crystal & space group & case & functional & shortest nitrogen-aluminum distance [Å] & shortest nitrogen-tantalum distance [Å] & separation of the nitrogen atom from the closest ideal N-neighboring aluminum lattice site [Å] & site-to-site distance d for the N jump [Å] \\
\hline
Ta$_2$AlC & P6$_3$/mmc & N interstitial migration, at the highest saddle for diffusion within the (001) plane, N next to 2 Al and 1 Ta & r2SCAN & 1.87 & 2.04 & 1.65 & 2.00 \\